Simulation summary

Formula  Symmetry  Theory  Result
K2SrPaS4  #10  r²SCAN+rVV10 shifted to the HSE06 gap  refractive index at 589 nm (at 33° from c) 2.06; refractive index at 589 nm (along b) 2.17; refractive index at 589 nm (at 14° from a) 2.28
LiScZrS4  #74  r²SCAN shifted to the HSE06 gap  refractive index at 589 nm (along a) 2.97; refractive index at 589 nm (along b) 2.76; refractive index at 589 nm (along c) 2.85
C10H6O2N2F6  #2  r²SCAN+rVV10 shifted to the HSE06 gap  refractive index at 589 nm (at 43° from b) 1.49; refractive index at 589 nm (at 38° from a) 1.78; refractive index at 589 nm (at 48° from b) 2.01
C13H11CdCl2NO5  #4  r²SCAN+rVV10 shifted to the HSE06 gap  refractive index at 589 nm (along b) 1.75; refractive index at 589 nm (at 33° from c) 1.78; refractive index at 589 nm (at 47° from a) 1.99